{"formula": "AlLa6Zn5", "sg": "Cmmm", "xc": "r²SCAN", "elastic constant (C44) [GPa]": 36.3, "elastic constant (C55) [GPa]": 36.1, "elastic constant (C66) [GPa]": 13.9}